compound	space group	case	functional	remark	result
PbSrSn₂O₆	P4mm, #99	-	PBE	-	density 7.408 g/cm³; mean distance to the nearest neighbour 2.184 Å; lattice constant a 4.120 Å; mean distance from the Sn site to its 5 nearest neighbours 2.060 Å
NbMo3S8	Pmm2	+1.5% uniaxial strain along [001]	r2SCAN+D3(BJ)	-	density of states within about 0.4 eV of the Fermi level 0.220 states/eV per atom; energy relative to the unstrained cell 2.479 meV/atom; uniaxial stress, positive in tension 3.041 GPa
MoAsBr	P-6m2, #187	-	rSCAN	-	computed band gap 0.00 eV
AgBiSeTe	R3m, #160	biaxial ε∥ = +2.4%, (11-20) plane	PBE	doubtful: the k-points may have missed a band edge, or a crossing of bands	mean electron effective mass 0.38 m_e
W₂MoN₃	P-6m2, #187	-	PBE	without LO-TO splitting	highest zone-center phonon frequency 489 cm-1
InAlO₃	P6₃/mmc, #194	pressurized to 1.5 GPa	HSE06@PBE	-	computed smallest direct gap 4.397 eV
SiC (silicon carbide)	P3m1, #156	-	PET-OMat-S (machine-learned potential)	-	energy relative to the P63mc structure 0.03 meV/atom
SrAl2HfO6	P4/mmm	-	SevenNet-l3i5 (machine-learned potential)	without LO-TO splitting	highest zone-center phonon frequency 932 cm-1
Ga₃AlP₃Sb	P3m1, #156	-	GFN1-xTB (tight binding)	-	lowest optical phonon at the zone centre (negative if imaginary) 30.68 cm⁻¹
Sn2Si4C3Ge3	Cm	-	PET-OMat-S (machine-learned potential)	-	lowest optical phonon at the zone centre (negative if imaginary) 44.58 cm⁻¹
GeSe₂ (germanium diselenide)	-	freestanding sheet	HSE06	-	computed band gap 1.54 eV
TiTaWCo₉	P3m1, #156	uniaxial strain ε = -1.2% along [0001]	EAM (force field)	-	energy relative to the unstrained cell 1.528 meV/atom; uniaxial stress, positive in tension -3.265 GPa
Nb₂N₂O	I4/mmm, #139	pressurized to 4.5 GPa	PBEsol	-	density of states within about 0.2 eV of the Fermi level 0.600 states/eV per atom
NbC (niobium carbide)	P-6m2, #187	-	PET-MAD-S 1.6 (machine-learned potential)	-	lowest optical phonon at the zone centre (negative if imaginary) 438.6 cm⁻¹
Ge2SeTe	R-3m	-	PBEsol	-	lattice constant a 4.058 Å; lattice constant c 19.80 Å; density 6.208 g/cm³; mean distance to the nearest neighbour 2.835 Å
CdHg₂Se₃	P3m1, #156	-	PBE	-	volume 30.4 Å³/atom
Bi₂ScAlO₆	P4/mmm, #123	-	PBEsol	doubtful	hole mass (harmonic mean over directions) 1.409 m_e
W₂MoSi₆	C222, #21	biaxial ε∥ = +2.4%, (100) plane	r2SCAN	-	energy relative to the unstrained cell 24.24 meV/atom; mean in-plane stress, positive in tension 11.56 GPa
CdZnSSe	Pmm2, #25	pressurized to 1 GPa	PBE	-	hole mass (harmonic mean over directions) 0.265 m_e
RbAlPBr	Cc, #9	biaxial ε∥ = +1%, (100) plane	PBE+D3(BJ)	-	volume 31.3 Å³/atom
CdGa₂Bi₂	Cmmm, #65	-	LDA	-	formation energy 0.17 eV/atom
Sr₂GeTiO₆	P-3m1, #164	keeping the Sr₂GeMnO₆ lattice	r2SCAN+rVV10	-	computed band gap 2.99 eV
As₂Te	P4/nmm, #129	-	LDA	-	density of states within about 0.2 eV of the Fermi level 0.286 states/eV per atom
Ga₄N₂PAs	P3m1, #156	uniaxial strain ε = +1.5% along [0001]	LDA	-	density of states within about 0.2 eV of the Fermi level 0.080 states/eV per atom; energy relative to the unstrained cell 2.336 meV/atom; uniaxial stress, positive in tension 2.986 GPa